Computed values

Task: estimate the r2SCAN+rVV10//rev-vdW-DF2 result for splitting of Ti(NH2)(HI)I2* into Ti(NH2)I2* + HI* on the mixed nitrogen/titanium-terminated TiN(100) surface (remark: the same calculation in rev-vdW-DF2 missed its lab check; a bond is so stretched that an adsorbate may be little more than its pieces; the path may not begin at the reactant's pose; the top lies below the separated reactants or products).
Answer: activation barrier from the adsorbed reactant 0.17 eV

Task: estimate the rev-vdW-DF2 result for the reaction Ni(Cp)* → Ni(cyclo[CCHCHCHCH])* + H* on Ni(111) (remark: this method missed its lab check; the barrier may be too low, as DFT didn't follow the whole path).
Answer: activation barrier from the adsorbed reactant 0.58 eV

Task: estimate the optB88-vdW//rev-vdW-DF2 result for Mo–CH3NCH2 bond cleavage in adsorbed Mo(CH3NCH2), giving Mo* + CH3NCH2*, on Mo(111) (remark: the same calculation in rev-vdW-DF2 missed its lab check).
Answer: activation barrier from the adsorbed reactant 0.61 eV

Q: What does optB88-vdW//rev-vdW-DF2 give for splitting of CNC(CH2)NC* into CH2CNC* and CN* on the (0001) face of ruthenium with preadsorbed oxygen at 9.8 × 10¹⁴ cm⁻² (1.02 nm² cell) (remark: the same calculation in rev-vdW-DF2 missed its lab check on clean surfaces' barriers; the top lies below the separated reactants or products)?
A: The activation barrier from the adsorbed reactant is 1.18 eV, the reverse activation barrier from the separately adsorbed products is -0.14 eV and the energy of the transition state less that on the clean surface, both relative to the gas is 1.53 eV.

Q: What does optB88-vdW//rev-vdW-DF2 give for detachment of CH3NC(CH3)NCH2 from the Ir adatom of Ir(CH3NC(CH3)NCH2)* on Ir(111), with CH3NC(CH3)NCH2 remaining on the surface (remark: the same calculation in rev-vdW-DF2 missed its lab check)?
A: The activation barrier from the adsorbed reactant is 0.85 eV.

Task: estimate the optB88-vdW//rev-vdW-DF2 result for splitting of SiCl3N(CH3)2* into N(CH3)2* + SiCl3* on the mixed nickel/silicon-terminated NiSi(111) surface (remark: the same calculation in rev-vdW-DF2 missed its lab check; only an estimate, as no saddle converged; further bonds break past the saddle).
Answer: activation barrier from the adsorbed reactant 0.92 eV and energy of the transition state relative to the gas-phase reactant 0.11 eV

Task: estimate the optB88-vdW//rev-vdW-DF2 result for the reaction RhCl(CO)2* → Rh(CO)2* + Cl* on Rh(111) precovered with 7.9 CO per nm² (1.01 nm² cell) (remark: the same calculation in rev-vdW-DF2 missed its lab check on clean surfaces' barriers; an adsorbed state may be short-lived; the barrier may be too high, as the path starts above the reactants' lowest state; the layer rearranges into a higher form than its reference, and a lower one may exist).
Answer: activation barrier from the adsorbed reactant 0.36 eV

Task: estimate the optB88-vdW//rev-vdW-DF2 result for CH3CHCH2(ads) → CH2CHCH2(ads) + H(ads) on NiAl(110) with mixed Al/Ni termination (remark: the same calculation in rev-vdW-DF2 missed its lab check).
Answer: activation barrier from the adsorbed reactant 1.06 eV and energy of the transition state relative to the gas-phase reactant 0.68 eV

Q: What does RPBE//rev-vdW-DF2 give for the reaction Ta((CH3)3CN)(N(CH3)2)* → Ta(N(CH3)2)* + (CH3)3CN* on Si-terminated TaSi2(10-12)?
A: The activation barrier from the adsorbed reactant is 1.48 eV.

Q: What does rev-vdW-DF2 give for TaCl4* → TaCl3* + Cl* on the Al-terminated Al3Ta(110) surface (remark: this method missed its lab check; the program warned about an electronic state)?
A: The activation barrier from the adsorbed reactant is 0.53 eV.

Q: What does optB88-vdW//rev-vdW-DF2 give for the reaction SiCl2CH3* → SiClCH3* + Cl* on Si-terminated IrSi(011) (axes b < a < c) (remark: the same calculation in rev-vdW-DF2 missed its lab check)?
A: The activation barrier from the adsorbed reactant is 0.00 eV.

Q: What does r2SCAN+rVV10//rev-vdW-DF2 give for the reaction HCHO* → HCO* + H* on Al/Ir-terminated IrAl(110) (remark: the same calculation in rev-vdW-DF2 missed its lab check)?
A: The activation barrier from the adsorbed reactant is 0.66 eV and the energy of the transition state relative to the gas-phase reactant is -0.93 eV.

Q: What does rev-vdW-DF2 give for splitting of CH3N(CH)CHCHNCH3* into CH3NCHCH* + CH3NCH* on the mixed cobalt/silicon-terminated CoSi(100) surface (remark: this method missed its lab check)?
A: The activation barrier from the adsorbed reactant is 1.10 eV.

Q: What does optB88-vdW//rev-vdW-DF2 give for the reaction AlCpI* → AlI* + (Cp)* on Al/Sc-terminated Al3Sc(111) (remark: the same calculation in rev-vdW-DF2 missed its lab check)?
A: The activation barrier from the adsorbed reactant is 0.23 eV.

Task: estimate the rev-vdW-DF2 result for AlHCl2(ads) → AlHCl(ads) + Cl(ads) on the Co(0001) surface (remark: this method missed its lab check; a bond is so stretched that an adsorbate may be little more than its pieces; the path may not begin at the reactant's pose; the top lies below the separated reactants or products).
Answer: activation barrier from the adsorbed reactant -0.02 eV

Q: What does r2SCAN+rVV10//rev-vdW-DF2 give for CHCHC(ads) → CCHC(ads) + H(ads) on TiSi(210) (Si termination, b < c < a setting) (remark: the same calculation in rev-vdW-DF2 missed its lab check)?
A: The activation barrier from the adsorbed reactant is 1.22 eV.

Task: estimate the RPBE//rev-vdW-DF2 result for NH3(ads) → NH2(ads) + H(ads) on CoSi2(110) with mixed Co/Si termination.
Answer: activation barrier from the adsorbed reactant 1.20 eV and energy of the transition state relative to the gas-phase reactant 0.55 eV

Q: What does r2SCAN+rVV10//rev-vdW-DF2 give for the reaction Zr(N(CH3)2)2* → Zr(N(CH3)2)* + N(CH3)2* on Si-terminated ZrSi2(021) (axes c < a < b) (remark: the same calculation in rev-vdW-DF2 missed its lab check)?
A: The activation barrier from the adsorbed reactant is 0.97 eV.

Q: What does r2SCAN+rVV10//rev-vdW-DF2 give for the loss of F from Al(N(CH3)2)F* to form Al(N(CH3)2)* and F* on the mixed Al/Co termination of CoAl(110) (remark: the same calculation in rev-vdW-DF2 missed its lab check; the slab's lower magnetic state isn't used)?
A: The activation barrier from the adsorbed reactant is 0.89 eV.

Task: estimate the RPBE//rev-vdW-DF2 result for the reaction MoCl2* → MoCl* + Cl* on Si-terminated tetragonal MoSi2(112).
Answer: activation barrier from the adsorbed reactant 0.71 eV

Q: What does r2SCAN+rVV10//rev-vdW-DF2 give for the reaction B2* → 2 B* on Al-terminated γ-TiAl(110) (remark: the same calculation in rev-vdW-DF2 missed its lab check; the saddle has no imaginary mode on a rigid slab; the barrier may be too low, as DFT didn't follow the whole path; the slab's lower magnetic state isn't used)?
A: The activation barrier from the adsorbed reactant is 1.60 eV.

Task: estimate the r2SCAN+rVV10//rev-vdW-DF2 result for the surface reaction SiHN(C(CH3)(NCH3))(CH3)(ads) → SiN(C(CH3)(NCH3))(CH3)(ads) + H(ads) on Cu(111) (remark: the same calculation in rev-vdW-DF2 missed its lab check).
Answer: activation barrier from the adsorbed reactant 0.39 eV

Q: What does RPBE//rev-vdW-DF2 give for SiCl2CH3* → CH3* + SiCl2* on Si-terminated PtSi(011) (b < a < c)?
A: The activation barrier from the adsorbed reactant is 1.61 eV.

Task: estimate the rev-vdW-DF2 result for BCl2(ads) → BCl(ads) + Cl(ads) on the W(110) surface (remark: this method missed its lab check).
Answer: activation barrier from the adsorbed reactant 0.06 eV